Simulation summary

We ran PBE0-D3(BJ) on the gas-phase reaction SiH3(CF3) → SiH2(CF3) + H and found that its length of the Si-H bond to the dissociating ligand before dissociation is 1.479 angstrom, its total Wiberg-Mayer bond index to the leaving ligand is 0.97, its compliance-based force constant of the bond that breaks is 293 N/m, its sum of Bader atomic charges over the leaving ligand in the reactant is -0.65 e and its bond snapping energy (electronic, unrelaxed fragments) is 388 kJ mol⁻¹.

We ran PBE0-D3(BJ) on the gas-phase reaction SiHBr3 → SiBr3 + H and found that its length of the Si-H bond to the dissociating ligand before dissociation is 1.471 angstrom, its total Wiberg-Mayer bond index to the leaving ligand is 0.87, its compliance-based force constant of the bond that breaks is 299 N/m, its sum of Bader atomic charges over the leaving ligand in the reactant is -0.63 e and its bond snapping energy (electronic, unrelaxed fragments) is 364 kJ mol⁻¹.

We ran PBE0-D3(BJ) on the gas-phase reaction SiH(NMe2)3 → Si(NMe2)3 + H and found that its length of the Si-H bond to the dissociating ligand before dissociation is 1.490 angstrom, its total Wiberg-Mayer bond index to the leaving ligand is 0.85, its compliance-based force constant of the bond that breaks is 272 N/m, its sum of Bader atomic charges over the leaving ligand in the reactant is -0.70 e and its bond snapping energy (electronic, unrelaxed fragments) is 399 kJ mol⁻¹.

We ran PBE0-D3(BJ) on the gas-phase reaction SiH3(OEt) → SiH2(OEt) + H and found that its length of the Si-H bond to the dissociating ligand before dissociation is 1.489 angstrom, its total Wiberg-Mayer bond index to the leaving ligand is 0.91, its compliance-based force constant of the bond that breaks is 276 N/m, its sum of Bader atomic charges over the leaving ligand in the reactant is -0.68 e and its bond snapping energy (electronic, unrelaxed fragments) is 385 kJ mol⁻¹.